DFT results

crystal, symmetry, case, method, remark, result
YScPd, P31m, "neutral Sc-on-Y antisite, 27-atom cell", r²SCAN, -, mean outward shift of the defect site's first shell of neighbours -0.040 Å; largest shift of a host atom 0.096 Å
Zn3Mg2S4O, No. 5, -, GGA-PBEsol, -, bulk modulus 78 GPa
Cu6Pd, No. 166, -, rMS-RPBEl, -, density of states within about 0.4 eV of the Fermi level 0.304 states/eV per atom
CsClF6, No. 148, -, r²SCAN, -, volume 17 Å³ per atom
Al2CuNi2Ti, No. 38, "neutral aluminum vacancy (next to 4 Al, 2 Cu, 6 Ni and 2 Ti), cell size N_atoms = 24", r²SCAN, -, density of states within about 0.4 eV of the Fermi level 0.605 states/eV per atom
AlLa2Si, No. 26, "(010) face, d_slab = 6.1 Å", DFT-LDA, -, density of states within about 0.2 eV of the Fermi level 1.143 states/eV per atom
GaInTe3, No. 14, "(001) face, d_slab = 5.5 Å", GGA-PBEsol, -, electron affinity 4.0 eV
AuFrSe, No. 63, "(100) face, d_slab = 10.9 Å", sX-LDA, -, ionization potential 4.6 eV
Ru2NbTi, No. 123, -, HSE, doubtful: it includes the strain energy of another functional's geometry, energy of formation -0.7 eV per atom
CdCu2SiS2Se2, No. 5, "antimony on the cadmium site, 1/4 substitution", HSE, "doubtful: the k-mesh, or the interpolation on it, may be too coarse", calculated widest gap near the Fermi level 0.422 eV; net spin moment of the cell 0.500 μB; largest spin moment on one atom 0.159 μB
Ca3AsClBr2, P4/mmm, "Ge substituting for As, 1 in 4", r2SCAN+rVV10, -, substitution energy 2.9 eV
CrP, I41md, "(100) surface, 9.0 Å film", r²SCAN, doubtful, work function 4.6 eV